1. GaAl3P4 in P-43m, no. 215, C in an interstitial position, atomically ordered alloy: DFT-HSE06 (remark: a lower state may be missing; this method missed its lab check on levels) ZPL of the conduction-band-to-defect transition (initial charge state +1) 1.50 eV, lattice reorganization energy λ (e⁻ capture, initial q = +1) 0.38 eV, average phonon energy ⟨ħω⟩ for electron trapping at a defect of charge +1 61 meV, lower-bound estimate of the Huang–Rhys parameter S for electron trapping in charge state +1 6.3, classical barrier for nonradiative electron capture in the +1 charge state 0.82 eV, PL band maximum ħω_max for radiative capture of a CBM electron in charge state +1 1.12 eV
2. InAl3As4 in P-43m, no. 215, Re at the In position, atomically ordered alloy: DFT-HSE06 ZPL of the conduction-band-to-defect transition (initial charge state +1) 1.46 eV, lattice reorganization energy λ (e⁻ capture, initial q = +1) 0.09 eV, PL band maximum ħω_max for radiative capture of a CBM electron in charge state +1 1.37 eV, emission FWHM at room temperature for electron capture in charge state +1 0.16 eV
3. 3R-MoS2 in R3m, Bi on Mo's site: r2SCAN+rVV10 with HSE06 band edges (remark: this method missed its lab check on levels) ZPL of the conduction-band-to-defect transition (initial charge state 0) 1.11 eV, lattice reorganization energy λ (e⁻ capture, initial q = 0) 0.04 eV, emission FWHM at room temperature for electron capture in charge state 0 0.11 eV
4. PZT 50/50 (Pb2ZrTiO6) in R3m, no. 160, Nb at the Pb position, substitutional site 3a, coordination number 9 with O ligands, mean bond length at the site 2.77 Å: r2SCAN with HSE06 band edges (remark: a lower state may be missing) no-phonon line energy for hole trapping by the defect in charge state +2 2.50 eV, lattice reorganization energy λ (h⁺ capture, initial q = +2) 1.01 eV, average phonon energy for hole capture in charge state +2 66 meV, classical activation energy for non-radiative capture of a hole by the defect with charge +2 0.54 eV, PL band width W(300 K) for hole capture by the +2 state 0.66 eV
5. MgZnSe2 in P-4m2, interstitial B, an ordered alloy: DD-RSH-CAM (remark: a lower state may be missing; this method missed its lab check on levels) no-phonon line energy for hole trapping by the defect in charge state 0 2.66 eV, lattice reorganization energy λ (h⁺ capture, initial q = 0) 1.13 eV, PL band maximum ħω_max for radiative capture of a VBM hole in charge state 0 1.53 eV, PL band width W(300 K) for hole capture by the 0 state 0.61 eV
6. rutile GeO2 in P42/mnm, Ru on Ge's site: DD-RSH-CAM ZPL of the conduction-band-to-defect transition (initial charge state +1) 3.48 eV, lattice reorganization energy λ (e⁻ capture, initial q = +1) 0.80 eV, average phonon energy ⟨ħω⟩ for electron trapping at a defect of charge +1 87 meV, lower-bound estimate of the Huang–Rhys parameter S for electron trapping in charge state +1 9.1, classical barrier for nonradiative electron capture in the +1 charge state 2.27 eV, PL band maximum ħω_max for radiative capture of a CBM electron in charge state +1 2.69 eV
7. Bi3SbTe6 in R-3m, no. 166, Mo in an interstitial position, atomically ordered alloy: DD-RSH-CAM (remark: a lower state may be missing; this method missed its lab check on levels) no-phonon line energy for hole trapping by the defect in charge state +2 0.40 eV, lattice reorganization energy λ (h⁺ capture, initial q = +2) 0.11 eV, PL band maximum ħω_max for radiative capture of a VBM hole in charge state +2 0.29 eV, PL band width W(300 K) for hole capture by the +2 state 0.18 eV
8. In3AlAs4 in P-43m, Re on In's site, an ordered alloy: r2SCAN+rVV10 with HSE06 band edges no-phonon line energy for hole trapping by the defect in charge state 0 0.58 eV, lattice reorganization energy λ (h⁺ capture, initial q = 0) 0.07 eV, PL band width W(300 K) for hole capture by the 0 state 0.14 eV
9. YAG (Y3Al5O12) in Ia-3d, Re on Al's site, on the 16a site with 6 O neighbours at a mean 1.92 Å: DFT-HSE06 ZPL of the conduction-band-to-defect transition (initial charge state +2) 4.14 eV, lattice reorganization energy λ (e⁻ capture, initial q = +2) 1.02 eV, average phonon energy ⟨ħω⟩ for electron trapping at a defect of charge +2 92 meV, lower-bound estimate of the Huang–Rhys parameter S for electron trapping in charge state +2 11.1, classical barrier for nonradiative electron capture in the +2 charge state 2.37 eV, PL band maximum ħω_max for radiative capture of a CBM electron in charge state +2 3.12 eV
10. GaAlSb2 in P-4m2, no. 115, As at the Ga position, atomically ordered alloy: DD-RSH-CAM ZPL of the conduction-band-to-defect transition (initial charge state +1) 0.64 eV, lattice reorganization energy λ (e⁻ capture, initial q = +1) 0.08 eV, PL band maximum ħω_max for radiative capture of a CBM electron in charge state +1 0.56 eV, emission FWHM at room temperature for electron capture in charge state +1 0.15 eV
11. orthorhombic lead zirconate, Ru at the Zr position: r2SCAN with HSE06 band edges ZPL of the conduction-band-to-defect transition (initial charge state +1) 2.12 eV, lattice reorganization energy λ (e⁻ capture, initial q = +1) 0.74 eV, average phonon energy ⟨ħω⟩ for electron trapping at a defect of charge +1 71 meV, lower-bound estimate of the Huang–Rhys parameter S for electron trapping in charge state +1 10.5, classical barrier for nonradiative electron capture in the +1 charge state 0.65 eV, emission FWHM at room temperature for electron capture in charge state +1 0.57 eV
12. HZO (HfZrO4) in P21, no. 4, K at the Zr position, atomically ordered alloy: r2SCAN with HSE06 band edges + a polaron self-interaction correction ZPL of the conduction-band-to-defect transition (initial charge state -2) 4.03 eV, lattice reorganization energy λ (e⁻ capture, initial q = -2) 1.33 eV, average phonon energy ⟨ħω⟩ for electron trapping at a defect of charge -2 63 meV, lower-bound estimate of the Huang–Rhys parameter S for electron trapping in charge state -2 21.2, classical barrier for nonradiative electron capture in the -2 charge state 1.37 eV, emission FWHM at room temperature for electron capture in charge state -2 0.74 eV